transition-state theory on ωB97M-V//r2SCAN+rVV10 run on non-crystalline SiO₂ with 4.1 surface OH groups per square nanometer, reaction [C5H13O2Si]* + Ru(dmbd)(CO)3 → [C5H13O2Si]Ru(dmbd)(CO)2* + CO (Ru(dmbd)(CO)3 = tricarbonyl(2,3-dimethylbutadiene)ruthenium) at a full inhibitor layer of trimethoxy(propyl)silane (bound by Si(nPr)(OMe)3 + H* → SiC5H13O2* + CH4O; 2.8 per nm²), 1.45 nm² cell, gas at 10 Pa (remark: not checked against measurements; one patch of a glass that a learned potential made; the slab has a lower form; with estimated vibrations) finished: Arrhenius activation energy of the reaction from the adsorbed state (250 °C) = 1.86 eV, log10 of the rate constant of the reaction from the adsorbed state in s⁻¹ (250 °C) = -6.9, log10 of the reverse rate constant in s⁻¹ (250 °C) = 9.1, log10 of the reaction probability per collision (250 °C) = -20.0